compound & symmetry & case & theory & M_tot per cell [μ_B] & largest single-site spin moment (m_max) [μ_B] \\
\hline
CsO3Br & R3m, no. 160 & point defect S_Br, substituted fraction x = 1/9 & TM & 1 & 0.205 \\